PBEsol predicts that Na3Sr3Zn3Bi2As (Imm2) has a formation energy of -0.4 eV per atom.
HSE12s gives TaW₃Si₈ (Pmmm, #47) a computed band gap of 0.0 eV.
HSE06 predicts that MoHgInF₆ (P312, #149) has a net magnetic moment of 0.1 μB per atom.
PBEsol gives Sc8Zr2ZnHg (I4/mmm) (-1% uniaxial strain along [110]) (remark: without LO-TO splitting) a highest zone-center phonon frequency of 230 cm⁻¹.
HSE06+BSE gives Li₃TaO₄ (C2/m, #12) a binding energy of the lowest direct exciton of 1.042 eV and a refractive index at 589 nm with excitons of 2.070.
LDA predicts that beta-KrF2 (P42/mnm) has a computed band gap of 2.7 eV.
SevenNet-0 (machine-learned potential) predicts that Na₂AuCuSe₂ (C2/m, #12) has a lowest optical phonon at the zone centre (negative if imaginary) of 18.15 cm⁻¹.
HSE06 predicts that BeMg₄S₃Te₂ (R3m, #160) has a computed smallest direct gap of 2.005 eV.
HSE06 gives Ba₂LaFeO₆ (Fm3̄m, #225) (remark: not the ground state) a largest spin moment on one atom of 2.858 μB.
r2SCAN predicts that In₃GaAl₂P₆ (P3m1, #156) has a formation energy of -0.5 eV per atom.
r2SCAN gives BaMgSbH (P3m1, #156) a highest zone-centre vibration of the computed cell of 1052 cm⁻¹.
r2SCAN+SOC predicts that Ti₂NbCu (Fm3̄m, #225) (on the lattice of Ti2NbPd) has a density of states within about 0.2 eV of the Fermi level of 0.941 states/eV per atom and a mean Fermi velocity of 2.666 10⁵ m/s.